ordered GaTe0.25Se0.75 (space group #10) (biaxially strained by +4.5% in the (001) plane, cell otherwise fixed) was studied in PET-MAD-S 1.6+D3(BJ) (machine-learned potential), where its energy relative to the unstrained cell equals 33.57 meV/atom and its mean in-plane stress, positive in tension equals 4.189 GPa.